Computed values

hydroxylated (101) face of α-cristobalite SiO₂ with 4.9 OH nm⁻² present as single silanols, band of the Si-O stretch of O bonded to Hf and Si (mixed with the O-C stretch of CH3 bonded to O; one mode per cell) at the reacting site after the step O-H* + Hf(OMe)4 → O-Hf(OMe)3* + MeOH, 1.6 nm² cell by rev-vdW-DF2 (remark: not checked against measurements; the product may have lower forms) => out-of-plane IR intensity per cell 530 km/mol